We ran DFT (PBEsol) on Y2Li2In (P4/mbm) (remark: doubtful) and found that its density of states within about 0.2 eV of the Fermi level is 1.048 states/eV per atom.
We ran DFT (PBEsol) on Mn₂CuPdNi₂ (P4/mmm) (external pressure of 4 GPa) and found that its net magnetic moment is 1.45 μB per atom.
We ran M06-SX on Al₆NP₄As (P3m1) and found that its onset of strong absorption (10 per μm) is 4.122 eV, its reflectance at 589 nm is 23.24 %, its refractive index at 589 nm is 2.861, its extinction coefficient at 589 nm is 0.047, its refractive index at 193 nm is 2.152 and its extinction coefficient at 193 nm is 2.981.
When TaNb2W4Mo (R-3m) is calculated with DFT (PBEsol), the lowest optical phonon at the zone centre (negative if imaginary) is 123.6 cm⁻¹.
When Au2AlGaSe4 (I222) is calculated with r2SCAN+D3(BJ), the volume is 24.0 Å³ per atom.
When Co2N (Pbcn) is calculated with r2SCAN+rVV10, the formation energy is 0.15 eV per atom.
We ran MACE-MPA-0 (machine-learned potential) on Hf₆CrSn₂ (P6̄2m) (under biaxial strain of +1.2% in the (101̄0) plane) and found that its energy relative to the unstrained cell is 2.865 meV/atom and its mean in-plane stress, positive in tension is 1.813 GPa.
We ran DFT (PBEsol) on Lu₃CAs (Cmcm) and found that its formation energy is -0.82 eV per atom.
When PbFBr (Cmcm) (relaxed from Cmcm) is calculated with rVV10, the computed smallest direct gap is 2.813 eV.
When ordered TiSnS₂.₅Se₁.₅ (P3m1) (fixed Hf₂Sn₂S₅Se₃ cell) is calculated with r2SCAN+D3(BJ), the computed band gap is 0.54 eV.
When Mn₂RuGa (P4/mmm) is calculated with MS2 (remark: not the ground state), the net magnetic moment is 1.21 μB per atom. When Mn2RuGa (C1b, F-43m) is measured, the saturation moment per atom is 0.1 μB (cubic film).
We ran r2SCAN meta-GGA on La₄As₂SSe₂ (C2/m) (+2% [010] uniaxial strain) and found that its volume is 29.4 Å³ per atom.
We ran r2SCAN+SOC on CsBiSSe (R3m) (under biaxial strain of -1.6% in the (0001) plane) and found that its energy relative to the unstrained cell is 3.387 meV/atom and its mean in-plane stress, positive in tension is -1.058 GPa.
When Ne (Im3̄m) is calculated with r2SCAN+D3(BJ) (remark: doubtful: two programs disagree under rVV10), the volume is 17.7 Å³ per atom.
When ordered Ba₀.₂₅Ca₀.₇₅S (Cmmm) is calculated with r2SCAN meta-GGA, the transverse speed of sound in a polycrystal is 3.396 km/s and the elastic Debye temperature is 379.7 K.
We ran r2SCAN meta-GGA on Ni2Si3 (P-4c2) and found that its density of states within about 0.4 eV of the Fermi level is 0.362 states/eV per atom.
We ran r2SCAN meta-GGA on Y₃Ni₂MnAl₃ (P6̄2m) (parallel spin alignment) and found that its net magnetic moment is 0.39 μB per atom.
When AgSn₂InTe₄ (Imma) (ordering with Imma symmetry, 62% of pairs unlike) is calculated with DFT (PBEsol), the formation energy is -0.20 eV per atom.
When MgV2B6 (P6/mmm) is calculated with r2SCAN meta-GGA, the computed band gap is 0.00 eV.
We ran r2SCAN+rVV10 on SrCa3Cu4 (P3m1) and found that its density of states within about 0.2 eV of the Fermi level is 0.516 states/eV per atom.
When TiCr₂Ga₅ (I4/mmm) is calculated with r2SCAN meta-GGA (remark: not the ground state), the net magnetic moment is 0.83 μB per atom.
We ran r2SCAN meta-GGA on CuGe₂O₅ (P1̄) (remark: doubtful) and found that its hole mass (harmonic mean over directions) is 2.260 m_e.
When ordered Nb₀.₅Ta₀.₅TiO₄ (C222) is calculated with r2SCAN meta-GGA, the net magnetic moment is 0.13 μB per atom.
We ran HSE06 hybrid DFT on LiNbCoAl (F4̄3m) and found that its volume is 12.7 Å³ per atom.